DFT results

PBEsol at r2SCAN's lattice run on monoclinic HfO2 [P2_1/c], La(Hf)-H(i) complex, charge 0, C1 symmetry, local vibrational mode: the highest of 2, mainly a stretch of O-H finished: harmonic wavenumber = 3272 cm-1
RPBE//r2SCAN+rVV10 run on α-cristobalite SiO2(101) with 4.9 NH2 per nm², etch step (*O)3SiF + H2O(g) → (*O)2SiF(OH) + *OH (H2O breaking the Si-O back bond), 1.63 nm² cell (remark: not checked against measurements; the surface is metastable, as it has a lower form) finished: E_ads of the reactant (negative if bound) = -0.22 eV, energy of the product state with respect to the non-interacting reactants = 0.26 eV